formula, space group, case, theory, result
PdRuSb, F-43m, -, r2SCAN meta-GGA, DOS near EF (about ±0.2 eV) 0.547 states/eV per atom; ⟨vF⟩ 5.520 10⁵ m/s
Ti2Ru7, Fmmm, +1.5% uniaxial strain along [001], HSE06 hybrid DFT, DOS near EF (about ±0.2 eV) 0.840 states/eV per atom; strain energy 2.141 meV/atom; uniaxial stress σ (positive in tension) 3.250 GPa
ordered Cd0.8Hg0.2S, R-3m, same cell size and shape as Pb4HgS5, DFT (PBEsol), DOS near EF (about ±0.2 eV) 0.402 states/eV per atom
Co3Ge4Pt, C2/m, -, HSE06 hybrid DFT, DOS near EF (about ±0.2 eV) 0.209 states/eV per atom
Fe7AlN2, P4/mmm, -, SCAN, DOS near EF (about ±0.2 eV) 0.491 states/eV per atom; spin polarisation of the electronic states near the Fermi level -62.96 %; maximum site-projected spin moment 3.081 Bohr magnetons
Al5HfNi2, I4/mmm, -, DFT (PBEsol), DOS near EF (about ±0.2 eV) 0.301 states/eV per atom
V3AlN, Cmcm, -, BEEF-vdW, DOS near EF (about ±0.2 eV) 0.877 states/eV per atom
Heusler CuNi2Sn, -, sheared by +1.5% between the [110] and [001] axes, r2SCAN meta-GGA, DOS near EF (about ±0.2 eV) 0.519 states/eV per atom; ⟨vF⟩ 6.459 10⁵ m/s; strain energy 0.874 meV/atom; shearing stress (τ) 1.457 GPa